{"formula": "CaTi2O4-type magnesium aluminate", "xc": "HSE06", "calculated largest energy gap near the Fermi level [eV]": 7.176, "calculated energy of the lowest unoccupied state relative to the highest occupied state [eV]": 7.176}
{"formula": "wurtzite beryllium selenide", "xc": "TASK", "onset energy of strong light absorption (abs. coeff. 10/μm) [eV]": 6.211, "reflectivity at 589 nm [%]": 15.04, "refractive index n (λ = 589 nm)": 2.267, "extinction coefficient at 589 nm": 0.000, "refractive index n (λ = 193 nm)": 3.708, "extinction coefficient at 193 nm": 0.365}
{"formula": "UTcC2", "sg": "Pnma", "case": "(001) surface, 5.5 Å film", "xc": "MS-PBEl", "remark": "doubtful: it includes the strain energy of another functional's geometry", "surface energy [J/m^2]": 2.74}
{"formula": "AlPSe3", "sg": "C2/m, no. 12", "xc": "rVV10", "calculated largest energy gap near the Fermi level [eV]": 0.532, "calculated energy of the lowest unoccupied state relative to the highest occupied state [eV]": 0.532}